Compound & Symmetry & Case & Method & Result & measured \\
\hline
rock-salt LaSb & Fm-3m & - & LDA (VWN) & DOS within ~0.2 eV of E_F 0.138 states/eV per atom & - \\
TiNb2MoN4 & P3m1 & -0.5% biaxial strain in the (11-20) plane & optB88-vdW & DOS within ~0.2 eV of E_F 0.411 states/eV per atom & - \\
cotunnite-type barium dihydride & - & - & PBE & E − E(P63/mmc) -22.62 meV atom⁻¹ & - \\
HfTiO4 & Pc & on the lattice of HfZrO4 & PBEsol & m_h* (harmonic average over directions) 1.125 m_0 & - \\
TiVP2S6 & - & sheet, -0.8% biaxial strain in its plane & LDA & magnetic moment per atom 0.10 μB/atom & - \\
CsYNi4As4 & C2/m & - & PBEsol & calculated band-gap energy 0.00 eV & - \\
cubic NBT & Fm-3m & - & r²SCAN & calculated band-gap energy 2.01 eV & Na0.5Bi0.5TiO3 (alloy, R3c): optical gap 3.03 eV (ceramic, direct-gap Tauc plot, UV-visible Tauc plot) \\
willemite-II Si3N4 & I-43d & +1.5% biaxial strain in the (111) plane & PBE0@PBE & calculated band-gap energy 6.04 eV & unstrained Si3N4 (amorphous): band gap 5.0 eV (approximate value) \\